Calculated properties

Within DFT (r2SCAN), Sr$_2$ZnGe$_3$ (No. 194) is found to have an elastic constant (C11) of 110 GPa, an elastic constant (C12) of 36.4 GPa, an elastic constant (C13) of 28.1 GPa, an elastic constant (C33) of 72.1 GPa and an elastic constant (C44) of 38.6 GPa.
Sr4AgIn12 (Im-3m) was studied in DFT (r2SCAN), where its elastic constant (C11) equals 69.6 GPa, its elastic constant (C12) equals 25.8 GPa and its elastic constant (C44) equals 20.3 GPa.
LaMg$_6$Si$_2$ (No. 123) was studied in DFT (r2SCAN), where its elastic constant (C11) equals 103 GPa, its elastic constant (C12) equals 37.0 GPa, its elastic constant (C13) equals 27.5 GPa, its elastic constant (C33) equals 98.0 GPa, its elastic constant (C44) equals 35.8 GPa and its elastic constant (C66) equals 50.0 GPa.
Within r²SCAN+rVV10, Y2BrCl2 (C2/m) is found to have an elastic constant (C44) of 16.4 GPa, an elastic constant (C55) of 22.1 GPa, an elastic constant (C66) of 26.2 GPa, an elastic constant (C15) of 4.2 GPa, an elastic constant (C25) of 2.9 GPa and an elastic constant (C35) of 10.5 GPa.